Computed values

bond-switching model of amorphous SiO2 at normal density, reaction Si-O + HBr → Si-Br + H-O of one molecule with one Si-O bond, mean from a sample of 3 typical bonds / r2SCAN+rVV10 (remark: barely checked against measurements; the glass is a bond-switching model; probably about 0.2 eV too low, to judge by coupled cluster on molecules; at some sites the attacked bond doesn't fully break; at some sites a higher saddle may lie on the way) / transition-state energy (relative to the free gas and the empty glass) 1.97 eV / activation barrier (from the molecule's lowest state beside the bond) 1.46 eV
amorphous Hf2Si2O5N2, reaction Si-O + HBr → Si-Br + H-O of one molecule with one Si-O bond, lowest found in a search over such bonds / r2SCAN on r2SCAN+rVV10 geometries (remark: barely checked against measurements; a learned potential made the glass; probably about 0.2 eV too low, to judge by coupled cluster on molecules; the search is unsure in glasses with a metal; the molecule may have easier ways to react; the attacked bond doesn't fully break) / transition-state energy (relative to the free gas and the empty glass) 1.26 eV
amorphous Si28B6P4O75 (BPSG, 3 B : 2 P : 14 Si), reaction P=O + H2 → P(H)-OH of one molecule with one P=O bond, at one 1.46 Å bond picked for a low transition state, with the attacked P bonded to O at 1.46, O at 1.56, O at 1.57 and O at 1.58 Å, and the double bond's O to 1 P / rev-vdW-DF2 on r2SCAN+rVV10 geometries (remark: barely checked against measurements; the glass is a bond-switching model; other bonds change too; probably about 0.2 eV too low, to judge by coupled cluster on molecules; the highest of 2 saddles) / transition-state energy (relative to the free gas and the empty glass) 1.41 eV / activation barrier (from the molecule's lowest state beside the bond) 1.12 eV
vitreous As2Se3, reaction Se-Se + HF → Se-F + H-Se of one molecule with one Se-Se bond, minimum from a search over such bonds / PBE0-D3(BJ) on r2SCAN+rVV10 geometries (remark: barely checked against measurements; a learned potential made the glass; probably about 0.2 eV too low, to judge by coupled cluster on molecules; the attacked bond doesn't fully break; a higher saddle may lie on the way) / transition-state energy (relative to the free gas and the empty glass) 1.77 eV